Simulation summary

Crystal	Space group	System	Method	Remark	Result
CdMg2ZnS4	C2	-	PBEsol	-	hole mass (harmonic mean over directions) 0.511 m_e
PbCd3Se2Te2	Pmm2	-	PBEsol	doubtful	hole mass (harmonic mean over directions) 0.774 m_e
MnS2O6F2	P-3	sheet, 1 layer	HSE06+D3(BJ)	-	hole mass (harmonic mean over directions) 2.684 m_e; largest spin moment on one atom 4.481 μB
ordered Cd0.2Hg0.4Zn0.4S	R3m	-	r²SCAN	-	hole mass (harmonic mean over directions) 0.303 m_e
Sn2GeSSe5	Cm	-	vdW-DF3-opt1	-	hole mass (harmonic mean over directions) 0.932 m_e; energy of mixing from Sn3SSe5 and Ge3SSe5 in the P31m structure 12.13 meV/atom
ordered Hf0.75Ti0.25S0.75Se1.25	Pm	-	r²SCAN+D3(BJ)	-	hole mass (harmonic mean over directions) 0.586 m_e
CoPTe	Pbca	-	r²SCAN	-	hole mass (harmonic mean over directions) 0.517 m_e; shear modulus (Hill average) 99.46 GPa; Young's modulus (Hill average) 234.0 GPa; Poisson's ratio (Hill average) 0.176; longitudinal speed of sound in a polycrystal 5.957 km/s; transverse speed of sound in a polycrystal 3.735 km/s
W2SeTe3	P2/m	sheet, 1 layer	rev-vdW-DF2	-	hole mass (harmonic mean over directions) 0.433 m_e